DFT results

Task: estimate the r2SCAN result for Al2O6Sr3 (001) (I4/mmm, no. 139) (O-terminated, with Sr beneath, from the bulk band edges).
Answer: electron affinity 1.01 eV

Q: What does r2SCAN give for the (001) surface of TaNbB (Cmcm) (ending in TaNbB over TaNbB)?
A: The outer atoms move out from slab middle (Ta) is -0.09 Å, the outer atoms move out from slab middle (Nb) is -0.09 Å and the outer atoms move out from slab middle (B) is -0.19 Å.

Q: What does HSE06 give for the (Ca_Zr + La_Zr) complex in monoclinic O2Zr (P2_1/c, no. 14) (remark: the host may rearrange around Ca_Zr–La_Zr(0))?
A: The metastable transition level above valence band (+1/0) is 0.31 eV and the metastable transition level below conduction band (+1/0) is 4.89 eV.

Q: What does r2SCAN with HSE06 band edges give for the Bi_Ge defect in Bi2GeO5 (Cmc2_1, no. 36)?
A: The transition level above valence band (0/-1) is 1.26 eV and the transition level below conduction band (0/-1) is 2.50 eV.

Task: estimate the r2SCAN+rVV10 result for a chemically disordered alloy of (Bi0.75Cr0.25)2S3 (P1, no. 1) (remark: The cell didn't keep the structure that is given, since its atoms moved up to 1.3 Å from their sites, so its values are those of a distorted form).
Answer: energy of formation -0.52 eV per atom

Q: What does r2SCAN+rVV10 give for the (110) surface of Ga2SiTe (I-42d) (ending in Ga over SiTe)?
A: The surface energy is 0.81 J/m².

Task: estimate the r2SCAN result for MnO16P4V3 (011) (Pm, no. 6) (O-terminated, with O, P, 2 O and Mn beneath and, on the other side, O-terminated, with O, P, 2 O and V beneath).
Answer: mean surface energy 0.91 J/m² and mean tensile surface stress averaged over directions -1.2 N/m

Task: estimate the HSE06 result for the H_C defect in 4H-CSi (P6_3mc, no. 186) (2a site at (0, 0, 0.19)).
Answer: transition level above valence band (+3/+1) 0.85 eV, transition level below conduction band (+3/+1) 2.29 eV, transition level above valence band (0/-1) 2.63 eV and transition level below conduction band (0/-1) 0.51 eV

Q: What does r2SCAN give for the (010) surface of Fe3Al2Si4 (Cmcm) (ending in Si over 2 Al)?
A: The outer atoms move out from slab middle (Si) is -0.05 Å.

Q: What does r2SCAN give for the (S_N + V_B) complex in BN (F-43m, no. 216) (remark: S_N–v_B(0) has rearranged away from the named sites)?
A: The transition level above valence band (+1/0) is 0.32 eV and the transition level above valence band (0/-1) is 2.01 eV.

Task: estimate the r2SCAN with HSE06 band edges result for the N_O defect in O5TaV (P2_1/c, no. 14) (crystallographic site 4e, x/a = 0.2, y/b = 0.25, z/c = 0.37).
Answer: unpaired electrons (charge +3) 0.00, unpaired electrons (charge +2) 1, unpaired electrons (charge +1) 0.00 and unpaired electrons (charge -1) 0.00

Task: estimate the r2SCAN+U result for the (11-20) surface of SrMnSeO6 (P312) (ending in O over O and O).
Answer: outer atoms move out from slab middle (O) -0.14 Å